HCOOH adsorbed on Ru(10-15) precovered with 2.4 Me-amd per nm², 1.69 nm² cell, Me-amd: N,N'-dimethylacetamidinate by rev-vdW-DF2 (remark: this method missed its lab check on clean surfaces; an adsorbed state may be short-lived; the clean surface's cell may differ in width) -> change in adsorption energy relative to the clean surface (positive = weaker binding) 0.52 eV
Mo(acac)3 adsorbed on Mo(110) precovered with 14.3 Zn per nm², 1.75 nm² cell, acac: acetylacetonate by r2SCAN+rVV10//rev-vdW-DF2 (remark: the same calculation in rev-vdW-DF2 missed its lab check on clean surfaces; it binds differently on the clean surface) -> change in adsorption energy relative to the clean surface (positive = weaker binding) 6.50 eV
chd adsorbed on Rh(111) precovered with 1.9 (Cp) per nm², 1.57 nm² cell, chd: 1,3-cyclohexadiene by RPBE//rev-vdW-DF2 (remark: the same calculation in rev-vdW-DF2 missed its lab check on clean surfaces; the clean surface's cell may differ in width) -> change in adsorption energy relative to the clean surface (positive = weaker binding) 0.58 eV
CH3(ads) on Ir(211) precovered with cyclopentadienyl (Cp) groups at 1.6 per nm², supercell area of 1.82 nm² by optB88-vdW//rev-vdW-DF2 (remark: the same calculation in rev-vdW-DF2 missed its lab check on clean surfaces; the clean surface's cell may differ in width) -> change in adsorption energy relative to the clean surface (positive = weaker binding) 0.11 eV